Simulation summary

At the PBEsol+D3 level, In3GaSbAs3 (#25) (remark: doubtful: it includes the strain energy of another functional's geometry) shows a formation energy of -0.2 eV/atom.
According to PET-OMAD-S (machine-learned potential), Sn3Ge3Si4 (Imm2) has a formation energy of 0.1 eV/atom.